bare β-Si3N4(0001), Si atom (bonded to H and 3 N, and to N of the surface) of intact adsorbed SiH(NMe2)3, coverage 0.67 per nm² | HSE06 ΔSCF on r2SCAN+rVV10 geometries (remark: not checked against measurements; the surface is metastable, as it has a lower form; at best metastable, as a reacted form is lower) | core-level Si 2p3/2 binding-energy shift (relative to Si bonded to H and 3 N in gaseous SiH(NMe2)3): 1.99 eV